With DFT (r2SCAN), we obtain for La28Pd11Pt [Cm] (remark: the magnetic order is undecided) a maximum local magnetic moment of 0.11 μB, a saturation magnetization of 0.00 T and an unsigned degree of spin polarisation at E_F of 0.00 %.
Calculations on the (310) surface of Sc2Au2Sn [P4/mbm] with r2SCAN+rVV10 yield a surface energy γ of 1.4 J/m².
With r2SCAN+rVV10, we obtain for Th2OsSb [P2_1/m] a magnetization M of 0.0 μ_B/atom.
With HSE06+D3, we obtain for SrZrSe3 [Pnma] a ΔH_f of -1.9 eV/atom.
With r2SCAN+rVV10, we obtain for TiW17Se36 [P-6m2] a ρ of 8.95 g cm⁻³, a decomposition energy (negative if stable) of 21 meV per atom, a crystal binding energy relative to isolated atoms of 5.17 eV/atom and a N(E_F) of 0.15 per eV per atom.
With DFT (r2SCAN), we obtain for HoGa6 [P4/nbm] a volume of 19 Å^3/atom.
With hybrid DFT (HSE06), we obtain for BaGaN [C2/m] a calculated band gap of 0.0 eV.
With r2SCAN+rVV10, we obtain for LaSeS [P2_1/c] a ρ of 5.70 g cm⁻³, a decomposition energy (negative if stable) of -17 meV per atom, a crystal binding energy relative to isolated atoms of 5.47 eV/atom and a N(E_F) of 0.02 per eV per atom.
With DFT (r2SCAN), we obtain for beta-B2O3 an electronic part of the relative permittivity at the r²SCAN level of 2.89.
With DFT (r2SCAN), we obtain for Hf8C3N2(221) [C2/m] (remark: on (221), with the saddle 0.76 eV below the gas) a r2SCAN E_act for surface dissociation of H2O (gas-phase initial state) of 0.00 eV.
Calculations on cadmium thiogallate (CdGa2S4) with DFT (r2SCAN) yield a ρ of 3.95 g cm⁻³, a decomposition energy (negative if stable) of -30 meV per atom and a crystal binding energy relative to isolated atoms of 3.50 eV/atom. Measurements on it find a density of 3.97 g/cm³ (tetragonal chalcopyrite type, directly measured).
With r2SCAN+U, we obtain for Y16TaMo15O48 [P-1] a ΔH_f of -3.0 eV/atom.
Calculations on Fe6CoSi [R3m] with r2SCAN+rVV10 yield an area-averaged γ of the equilibrium crystal shape (ECS) of 2.82 J/m², a flatness of the Wulff polyhedron of 1, an elongation of the equilibrium crystal shape of 1.01, a sphericity of the Wulff shape of 0.97 and a nanoparticle formation energy (size 5 nm) of 0.071 eV/atom.
Calculations on MgPa3O8(111) [Pm-3m] with DFT (r2SCAN) yield a surface energy γ of 0.9 J/m².
With DFT (r2SCAN), we obtain for Na2VO3 [C2/m] (element: O) a surface oxygen vacancy formation energy of 5.04 eV.
With DFT (r2SCAN), we obtain for Cu2CdSiS4(010) [Pmn2_1] an ionisation energy of 5.3 eV.
Calculations on interstitial C in Tb2Pt12Si7 [P-3] with DFT (r2SCAN) (remark: 4f moments left out) yield a binding energy for single-C insertion of -2.76 eV, an excess volume of the cell with one added C atom over the pristine cell of 7.2 Å³ and a change in total magnetic moment of the cell on adding one C atom of 0.00 μB.
Calculations on a neutral Zn vacancy in Cs2ZnSnTe4 [I-42m] with DFT (r2SCAN) yield a net moment change per monovacancy (ΔM_vac) of 0.00 μB.
Calculations on Cu2GeSe2S [Cc] (temperature: 300, doping: 20) with DFT (r2SCAN) yield an n-type Fermi surface complexity factor N_v*K* at 10²⁰ cm⁻³ and 300 K of 2.2, a ratio of the maximum n-type power factor along the best axis to the worst-axis power factor at the same carrier concentration and 300 K of 1.4, a N_v*K* for holes (p = 10²⁰ cm⁻³, T = 300 K) of 3.4, a ratio of the maximum p-type power factor along the best axis to the worst-axis power factor at the same carrier concentration and 300 K of 7.7 and a two-signed Seebeck coefficient S (T = 300 K) of -7 μV K⁻¹.
Calculations on rhombohedral KNbO3 [R3m] with DD-r2SCANH with spin-orbit coupling yield a calculated band gap of 4.3 eV.
Calculations on Mg3Hg2Se5 [I-4m2] with hybrid DFT (HSE06) yield a hole Fermi surface complexity factor (HSE06) of 1.2, a hole mass m_h along the lowest-mass direction with the HSE06 hybrid functional of 0.67 m_e, a m_h* in the heaviest direction (HSE06) of 20.89 m_e, a minimum vertical separation between the two highest valence bands near the VBM (HSE06) of 0.09 eV, an assured p-type complexity factor at the HSE06 level of 1.2 and an assured hole DOS mass m_dh calculated with the HSE06 hybrid functional of 1.11 m_e.
Calculations on Ni3RhGe8(111) [Pm-3m] with RPBE yield a RPBE-calculated hydrogen adsorption energy ΔE_H* of 0.34 eV.
Calculations on CaSnGeO5 [C2/c] with hybrid DFT (HSE06) yield a magnetization M of 0.0 μ_B/atom.
Calculations on Tl2BeCl4 [Pnma] with r2SCAN+rVV10 yield a ρ of 5.21 g cm⁻³, a decomposition energy (negative if stable) of -13 meV per atom and a crystal binding energy relative to isolated atoms of 3.46 eV/atom.
Calculations on orthorhombic CrVO4 with r2SCAN+rVV10 yield a ΔH_f of -2.5 eV/atom.
With r2SCAN+rVV10, we obtain for B3 MgTe a bulk modulus of 39 GPa.
Calculations on LiRhSi(001) [P4/nmm] with DFT (r2SCAN) yield a r2SCAN-calculated hydrogen adsorption energy ΔE_H of -0.39 eV, a CH3 adsorption energy using the regularized-restored SCAN (r²SCAN) functional of 0.07 eV and a r2SCAN adsorption energy of H relative to that of CH3 of -0.47 eV.
Calculations on Hg2SnSiAs4 [I-4] with r2SCAN+rVV10 yield a ΔH_f of 0.0 eV/atom.
Calculations on K2Li2SnTe4 [Ibam] with hybrid DFT (HSE06) yield a calculated direct band gap of 1.77 eV and a calculated band gap in the presence of spin-orbit coupling of 1.56 eV.
Calculations on MgAl2S4 [R-3m] with r2SCAN+U, scaled to measurement yield a r²SCAN+U emission energy E_em of Mn²⁺ of 1.59 eV.
With DFT (r2SCAN), we obtain for Ca2P2S6 [C2/m] a magnetization M of 0.0 μ_B/atom.
Calculations on Mg2HgZnSe4 [I-42m] with DFT (r2SCAN) yield a ΔH_f of -1.0 eV/atom.